DFT results

According to r²SCAN, Li2NbVF6 [R3, No. 146] (remark: doubtful: it includes the strain energy of another functional's geometry) has an excess enthalpy over a mechanical mixture of R3c LiVF3 and R3c LiNbF3 of 266.3 meV atom⁻¹.